Computed values

Mn$_{4}$Co$_{8}$Ga$_{3}$Ge (R$\bar{3}$m) by r²SCAN → lowest antisite pair formation energy -0.08 eV
Sc3Ga5O12 (Ia-3d), Ca on Sc's site by the study of a defect (r2SCAN, against HSE06's band edges, with one trapped carrier's self-interaction removed) → defect formation energy (DFE) with E$_{F}$ at the center of the band gap, under defect-favoring growth conditions -0.54 eV, defect formation energy at mid-gap on the lowest-energy site under the most favorable growth conditions -0.54 eV
3R-MoS2 (R3m) by HSE06+D3 → computed E$_{g}$^dir 2.35 eV, computed band gap including spin-orbit coupling 1.21 eV, calculated density 5.34 g/cm^3, energy relative to competing phases -259 meV/atom; vs measured: density = 5.0098 g/cm³ (3R, single crystal)
sillenite bismuth silicon oxide by HSE → computed E$_{g}$^dir 3.92 eV
Cu$_{2}$FeGeSe$_{4}$ (I$\bar{4}$2m), element: Fe by r2SCAN, contact part → Fermi contact hyperfine field at Fe 11.3 T
Sr$_{5}$ZnNb$_{36}$O$_{96}$ (Pm) by r²SCAN → calculated density 4.97 g/cm^3, energy relative to competing phases 20 meV/atom, cohesive energy 6.66 eV per atom
AgGaGeSe$_{4}$ (I$\bar{4}$), elements: metals by r2SCAN+rVV10 → lowest antisite pair formation energy 0.35 eV
K$_{2}$HfTe$_{3}$ (P2$_{1}$/m) by r2SCAN+rVV10 → net magnetization 0.00 μB per atom
Al (Fm-3m), (111) surface by the study of adsorption in HSE06 (starting from r2SCAN's structures) → E$_{ads}$(Cl) from HSE06 -1.191 eV
chalcopyrite ZnSnP2 (I-42d) by HSE → HSE06 hole complexity factor 1.9, HSE06 hole effective mass along the lightest direction 0.47 m₀, HSE06 hole effective mass along the heaviest direction 0.51 m₀, minimum same-k energy spacing between the topmost valence band and the next near the valence band maximum in HSE06 0.01 eV, assured hole Fermi surface complexity factor (HSE06) 1.9, assured m*$_{DOS}$,h (HSE06) 0.75 m₀
LaMnSbO$_{6}$ (P312), helium interstitial (He$_{\mathrm{i}}$) by r²SCAN → single-atom helium binding energy in the host -0.72 eV, excess volume of the cell with one added He atom over the pristine cell 2.7 Å3, M$_{tot}$(host cell + one He atom) − M$_{tot}$(host cell) 0.00 μB
Y$_{5}$Sn$_{3}$ (P6$_{3}$/mcm), neutral yttrium monovacancy (V$_{\mathrm{Y}}$), Y-rich growth conditions by r²SCAN → formation energy E$_{f}$ 2.11 eV